First-principles data

We ran PBEsol on MgZnO2 (R3m) ((10-10) in-plane biaxial strain of -2.25%, no out-of-plane cell relaxation) (remark: doubtful) and found that its harmonic mean of the directional hole effective masses is 0.739 m_e.
When MgSnSiO5 (Amm2) is calculated with r2SCAN (remark: doubtful), the harmonic mean of the directional hole effective masses is 2.704 m_e.
We ran r2SCAN on SrCaHf2O6 (Cmmm) (remark: doubtful) and found that its harmonic mean of the directional hole effective masses is 1.306 m_e.
We ran r2SCAN on Mo4SeS7 (Cm) and found that its harmonic mean of the directional hole effective masses is 0.698 m_e.